Computed values

r²SCAN on HSE06 geometries gives the point defect Os_Zr in monoclinic zirconia (charge -1, spin 1/2, about C1 symmetry, nucleus: Zr with 7 O at 2.04 to 2.29 Å, 3.34 Å from the atom with the most spin) (remark: hardly checked against measurements for such a metal; the isotropic part is numerically unsure by about 3 MHz; the isotropic part lacks core polarization; in a test radical the isotropic part was over 25% off the all-electron value) an isotropic ⁹¹Zr hyperfine coupling a of -9.44 MHz.